DFT results

- sinoite (Si2N2O), fluorine–nitrogen complex (F_O–N_O), charge +1, spin 1/2, about Cs symmetry: PBEsol on HSE06 geometries total spin population on the F atoms 0.00 electrons, total spin population on the N atoms 0.96 electrons, total spin population on the O atoms 0.03 electrons, total spin population on the Si atoms 0.02 electrons